Crystal, Space group, System, Method, Remark, Result
monoclinic hafnia, P2₁/c, aluminum atom occupying a hafnium lattice site, HSE06, the host's gap may be too narrow; not checked against measurements, (+/−) charge transition level above the VBM 1.15 eV; (+/−) charge transition level below the CBM 4.53 eV
Cl on Se's site in free-standing monolayer InSe, -, -, r²SCAN+rVV10 + SOC, "a shallow level, mostly set by the cell's size; depends on the cell's size; such values missed their lab check", "(+/0) charge transition level above the VBM 1.65 eV; (+/0) charge transition level below the CBM 0.40 eV; Fermi-level position of the +1/0 charge-state transition, with the vacuum level as zero -4.59 eV"
zinc-blende aluminum arsenide, F4̄3m, ruthenium atom occupying an aluminum lattice site, r²SCAN with HSE06 band edges, less sure for a partly filled d or f shell, (+/0) charge transition level above the VBM 1.02 eV; (+/0) charge transition level below the CBM 1.07 eV; (0/−) charge transition level above the VBM 1.63 eV; (0/−) charge transition level below the CBM 0.46 eV
4H-silicon carbide, P6₃mc, "rhenium atom occupying a silicon lattice site, at the k site of Si, total magnetic moment 2 μ_B for q = +1 and 1 μ_B for q = 0", DD-r²SCAN, -, (+/0) charge transition level above the VBM 2.18 eV; (+/0) charge transition level below the CBM 1.32 eV
monoclinic gallium(III) oxide, -, "nickel atom occupying a gallium lattice site, 4i lattice site, nearest-neighbour shell of 6 O atoms, mean separation 2.00 Å", DD-RSH-CAM, less sure for a partly filled d or f shell; the host's gap may be too wide; this method missed its lab check, (+/0) charge transition level above the VBM 1.58 eV; (+/0) charge transition level below the CBM 4.16 eV; (0/−) charge transition level above the VBM 2.52 eV; (0/−) charge transition level below the CBM 3.22 eV
InGaZnO4, P2/m, "F on O's site next to N on O's site, with its cations ordered, in its lowest form at each charge", HSE06, its two charges lie on unlike sites or axes; not checked against measurements, (+/0) charge transition level above the VBM 1.59 eV; pressure coefficient of the (+1/0) transition level relative to the valence band maximum -25 meV/GPa; pressure coefficient of EC − ε(+1/0) 48 meV/GPa
V_S point defect in a suspended 2H-WS₂ monolayer, -, -, r²SCAN+rVV10, such values missed their lab check, "(0/−) charge transition level above the VBM 1.81 eV; (0/−) charge transition level below the CBM 0.16 eV; Fermi-level position of the 0/-1 charge-state transition, with the vacuum level as zero -4.14 eV"
β-silicon nitride, -, rhenium atom occupying a silicon lattice site, HSE06, "spin-orbit coupling matters here, and is left out; less sure for a partly filled d or f shell; the host's gap may be too narrow", (2+/+) charge transition level above the VBM 0.78 eV; (2+/+) charge transition level below the CBM 4.99 eV; (+/0) charge transition level above the VBM 2.16 eV; (+/0) charge transition level below the CBM 3.60 eV; (0/−) charge transition level above the VBM 3.47 eV; (0/−) charge transition level below the CBM 2.30 eV